Computed values

formula; symmetry; case; functional; remark; result
CsIn4I5; I4/m; -; GGA-PBEsol; -; computed E_gap 1.60 eV
ilmenite-type LN; -; -; r²SCAN; -; min. optical phonon freq. at Γ (imag. as negative) 173.6 1/cm
CaLaNi2As2; P-3m1; -; vdW-DF-C09; doubtful: it includes the strain energy of another functional's geometry; formation enthalpy -0.95 eV/atom
In2 N4 Sc1 Y1; Pm, monoclinic; -; MGGAC; -; hole conductivity effective mass (directional harmonic mean) 1.609 m0
Mo1 Nb2 Pt1; Fm-3m, cubic; -; r²SCAN; -; "density of states N(E) averaged over approximately EF ± 0.2 eV 1.191 states/eV per atom; Fermi velocity averaged over the Fermi surface 3.493 10⁵ m/s; Drude plasma energy ħω_p averaged over directions 5.561 eV; ρ0λ averaged over transport directions 6.680 10⁻¹⁶ Ω m²"
Au1 Sn2; Fm-3m, cubic; -; OFR2; doubtful; Fermi velocity averaged over the Fermi surface 9.609 10⁵ m/s
K2YO6I; Fm-3m; +2% biaxial strain in the (001) plane; HSE; -; computed E_gap 4.12 eV
Ga7P3AsSb3; R3m; -; r²SCAN; -; "min. optical phonon freq. at Γ (imag. as negative) 32.35 1/cm; lattice thermal conductivity at room temperature, averaged over x, y and z 17.36 W/m·K; lattice thermal conductivity perpendicular to the c axis at room temperature 20.43 W/m·K; c-axis phonon thermal conductivity κph at room temperature 11.23 W/m·K; direction-averaged lattice contribution to the thermal conductivity at room temperature with every element isotopically pure 17.72 W/m·K"